crystal, system, functional, remark, nearest-neighbour distance from the molecule's H to inhibitor C [angstrom], elevation of the precursor's Mo above the highest non-hydrogen atom of the undisturbed layer [angstrom], net charge of the adsorbed molecule by Bader charge analysis [e]
clean (110) surface of tungsten, "tricarbonyl(cycloheptatriene)molybdenum adsorbed on a full inhibitor layer of butanethiol (bound by BuSH → C4H9S* + ½ H2; 6.1 per nm²), 1.48 nm² of surface per supercell", r²SCAN+rVV10, its electronic state is in doubt, 2.73, 3.9, -0.13